{"formula": "GaAs", "case": "P_Ga defect, Td configuration in charge state +1", "xc": "r²SCAN", "remark": "the cell may be too small", "mean bond length d_P–As from the defect P to its 4 nearest As atoms (64-atom host supercell, 1×1×1 k-mesh) [Å]": 2.446, "total spin moment m_spin [μB]": 1}